Calculated properties

When Ti<sub>3</sub>C<sub>2</sub> MXene in P6<sub>3</sub>/mmc, No. 194 is calculated with PET-OMat-S (machine-learned potential), the volume per atom is 12.4 Å3/atom.